DFT results

V_O + NH complex near the a-HfO₂/a-In₂O₃ interface, at a depth of 2.0 Å in amorphous HfO₂ from interface 1 by HSE (remark: one site in one model; the passivant doesn't stay bonded at the defect; this method missed its lab check) => isotropic N-14 hyperfine coupling constant of the atom with the largest spin density, charge state +5 29.6 MHz
N on O's site near the interface of amorphous Al2O3 on amorphous InGa3Zn2O8, 2.5 Å into the amorphous InGa3Zn2O8 from interface 1, at a site bonded to 2 Ga + 2 Zn by HSE (remark: one site in one model; this method missed its lab check) => isotropic N-14 hyperfine coupling constant of the atom with the largest spin density, charge state 0 31.1 MHz
N on O's site near the interface of amorphous Al2O3 on amorphous In3GaZn2O8, 5.3 Å into the amorphous Al2O3 from interface 1, at a site bonded to 4 Al by HSE (remark: one site in one model; this method missed its lab check) => isotropic N-14 hyperfine coupling constant of the atom with the largest spin density, charge state 0 24.5 MHz
Ga vacancy near the SiO₂/GaN(11̄00) interface, 6.3 Å deep in GaN, measured from interface 1, 4-fold coordinated by N by HSE (remark: one site in one model; this method missed its lab check) => isotropic N-14 hyperfine coupling constant of the atom with the largest spin density, charge state 0 12.3 MHz
N on O's site with added F near the interface of amorphous SiO2 on amorphous InGaZnO4, 6.5 Å into the amorphous InGaZnO4 from interface 1 by HSE (remark: one site in one model; its depth differs with its charge; this method missed its lab check) => isotropic N-14 hyperfine coupling constant of the atom with the largest spin density, charge state +1 35.7 MHz
N_O + H near the interface of amorphous Al₂O₃ on amorphous InGaZn₄O₇, at a depth of 0.3 Å in amorphous Al₂O₃ from interface 1 by HSE (remark: one site in one model; this method missed its lab check) => isotropic N-14 hyperfine coupling constant of the atom with the largest spin density, charge state +1 20.8 MHz